Computed values

Compound; Space group; System; Functional; Remark; Result
ZnGa2Se4; P-42m; electrons; r²SCAN + spin-orbit coupling; -; "thermopower S with 1e+18 carriers/cm³ at 300 K -264 μV K⁻¹; thermopower S with 1e+19 carriers/cm³ at 300 K -102 μV K⁻¹; thermopower S with 1e+20 carriers/cm³ at 300 K -54 μV K⁻¹"
C7H4N3OTl; P-1; electrons; r²SCAN + spin-orbit coupling; -; "thermopower S with 1e+18 carriers/cm³ at 300 K -603 μV K⁻¹; thermopower S with 1e+19 carriers/cm³ at 300 K -405 μV K⁻¹; thermopower S with 1e+20 carriers/cm³ at 300 K -212 μV K⁻¹; thermopower S with 1e+21 carriers/cm³ at 300 K -44 μV K⁻¹"
Sr2FeH6; Fm-3m; holes; r²SCAN + spin-orbit coupling; "The undoped crystal's own electrons and holes change the coefficient by 10 μV/K or more up to 10¹⁸ per cm³ at 900 K, and the second set's often at heavier doping and lower temperature too. Those values hang on the gap, and on giving electrons and holes the same relaxation time. r2SCAN usually makes a gap too narrow. HSE06 gives these bands a gap of 3.68 eV; The holes are so heavy that they may hop rather than move in bands, which the calculation assumes"; "thermopower S with 1e+18 carriers/cm³ at 300 K 888 μV K⁻¹; thermopower S with 1e+19 carriers/cm³ at 300 K 690 μV K⁻¹; thermopower S with 1e+20 carriers/cm³ at 300 K 492 μV K⁻¹; thermopower S with 1e+21 carriers/cm³ at 300 K 298 μV K⁻¹"
HfZr₂N₄; Cmcm, no. 63; hole-type charge carriers; HSE06 + spin-orbit coupling; -; "thermopower S with 1e+18 carriers/cm³ at 300 K 510 μV K⁻¹; thermopower S with 1e+19 carriers/cm³ at 300 K 315 μV K⁻¹; thermopower S with 1e+20 carriers/cm³ at 300 K 147 μV K⁻¹; thermopower S with 1e+21 carriers/cm³ at 300 K 42 μV K⁻¹"